[r2SCAN] InGa5P3Sb3 [P3m1], on the lattice of InAl5P3Sb3: average nearest-neighbor distance = 2.485 Å, mean distance d_avg of the 4 nearest atoms from the Ga site = 2.534 Å
[PBEsol] BaFI [P4/nmm], on the lattice of BaFBr: average nearest-neighbor distance = 2.873 Å, mean distance d_avg of the 9 nearest atoms from the I site = 3.439 Å
[PBEsol] ScNi₅ [P6/mmm, No. 191], applied [11̄00]–[112̄0] shear of +2.25%: average nearest-neighbor distance = 2.396 Å, d_min(Ni–first shell) = 2.315 Å, first-shell Ni bond distance (max.) = 2.380 Å
[PBEsol] Ca2SrAl2As4 [C2/m], +6.75% shear strain between [001] and [010]: average nearest-neighbor distance = 2.633 Å, d_min(As–first shell) = 2.432 Å, first-shell As bond distance (max.) = 2.578 Å
[r2SCAN] Al₇N₂P₅ [I4̄m2, No. 119], at the lattice parameters of Ga₇N₂P₅: average nearest-neighbor distance = 2.213 Å, mean distance d_avg of the 4 nearest atoms from the Al site = 2.255 Å
[r2SCAN] epsilon1-Cu₃Ge, under uniaxial strain of +2.4% in the [010] direction, other dimensions fixed: average nearest-neighbor distance = 2.579 Å, d_min(Ge–first shell) = 2.576 Å, first-shell Ge bond distance (max.) = 2.691 Å
[r2SCAN] Pd₂Co₃In₃ [P6̄2m, No. 189], at the lattice parameters of Pd₂Au₃In₃: average nearest-neighbor distance = 2.651 Å, mean distance d_avg of the 12 nearest atoms from the Co site = 2.993 Å
[r2SCAN] Nb₅Ta [P6̄2m, No. 189], at the lattice parameters of Hf₅Ta: average nearest-neighbor distance = 3.068 Å, mean distance d_avg of the 12 nearest atoms from the Nb site = 3.132 Å
[r2SCAN+D3(BJ)] C₁₂H₈N₂Te₄ [P1̄, No. 2], (001) in-plane biaxial strain of +2%, no out-of-plane cell relaxation: average nearest-neighbor distance = 1.343 Å, d_min(Te–first shell) = 1.689 Å, first-shell Te bond distance (max.) = 2.067 Å
[PBEsol] Au3GaSbBi [P21/m], on the lattice of Au3InSbBi: average nearest-neighbor distance = 2.717 Å, mean distance d_avg of the 5 nearest atoms from the Ga site = 2.680 Å
[r2SCAN] Nb₈Au [I4/mmm, No. 139], (001) in-plane biaxial strain of +2%, no out-of-plane cell relaxation: average nearest-neighbor distance = 2.867 Å, d_min(Nb–first shell) = 2.830 Å, first-shell Nb bond distance (max.) = 3.403 Å
[HSE06] delafossite YCuO₂ [R3̄m, No. 166], (101̄0) in-plane biaxial strain of +2.4%, no out-of-plane cell relaxation: average nearest-neighbor distance = 1.971 Å, d_min(O–first shell) = 1.862 Å, first-shell O bond distance (max.) = 1.862 Å
[r2SCAN] YBi [Pm3̄m, No. 221], at the lattice parameters of ScBi: average nearest-neighbor distance = 3.217 Å, mean distance d_avg of the 8 nearest atoms from the Y site = 3.217 Å
[r2SCAN] K₂BaPtO₄ [I4̄m2, No. 119], (001) in-plane biaxial strain of +2%, no out-of-plane cell relaxation: average nearest-neighbor distance = 2.260 Å, d_min(K–first shell) = 2.604 Å, first-shell K bond distance (max.) = 2.887 Å
[r2SCAN] Hg₃Mg₅S₇Se [P3m1, No. 156], (0001) in-plane biaxial strain of +2%, no out-of-plane cell relaxation: average nearest-neighbor distance = 2.508 Å, d_min(Se–first shell) = 2.562 Å, first-shell Se bond distance (max.) = 2.703 Å
[r2SCAN] Zn₂Hg₂SSe₃ [R3m, No. 160], at the lattice parameters of Cd₂Hg₂SSe₃: average nearest-neighbor distance = 2.572 Å, mean distance d_avg of the 4 nearest atoms from the Zn site = 2.565 Å
[r2SCAN] Sn₃STe₂ [Cm, No. 8] (remark: doubtful: two programs disagree under PBEsol): average nearest-neighbor distance = 2.874 Å
[PBEsol] ZrNCl [P4/nmm, No. 129], at the lattice parameters of UNCl: average nearest-neighbor distance = 2.462 Å, mean distance d_avg of the 4 nearest atoms from the Zr site = 2.137 Å
[PBEsol] SmScSi [I4/mmm, No. 139], (100) in-plane biaxial strain of +2.4%, no out-of-plane cell relaxation: average nearest-neighbor distance = 2.967 Å, d_min(Sm–first shell) = 3.167 Å, first-shell Sm bond distance (max.) = 3.861 Å
[PBEsol] HfPdFeGa [I4̄m2, No. 119], applied [001]–[110] shear of +1.2%: average nearest-neighbor distance = 2.660 Å, d_min(Ga–first shell) = 2.656 Å, first-shell Ga bond distance (max.) = 2.691 Å
[PBEsol] CeNI, 2D form: average nearest-neighbor distance = 2.642 Å, thickness excluding van der Waals radii = 6.029 Å, lattice parameter a = 3.960 Å, mean distance d_avg of the 4 nearest atoms from the Ce site = 2.270 Å
[PBEsol] RuCo₃Ag [R3m, No. 160], at the lattice parameters of RuCo₃Cu: average nearest-neighbor distance = 2.408 Å, mean distance d_avg of the 12 nearest atoms from the Ag site = 2.617 Å
[PBEsol] Na₃NbS₂Se₂ [Cmm2, No. 35], at the lattice parameters of Ag₃NbS₂Se₂: average nearest-neighbor distance = 2.390 Å, mean distance d_avg of the 4 nearest atoms from the Na site = 2.531 Å
[r2SCAN] Ta2NbW2V4 [C2/m], on the lattice of Ta2NbW2Mo4: average nearest-neighbor distance = 2.701 Å, mean first-shell distance at the V site = 2.868 Å